When the (10-10) surface of trigonal MoW2 (P-3m1) (film 11.6 angstroms in thickness) is calculated with PBE, the work function is 3.83 eV.
We ran PBE on the (010) surface of orthorhombic Ba2Sn (Pnma) (film 8.5 angstroms in thickness) and found that its work function is 2.63 eV.